Computed values

hybrid DFT (HSE06) predicts that Sr$_{3}$AlO (Pm$\bar{3}$m) has a mean atomic volume of 27.6 Å^3/atom.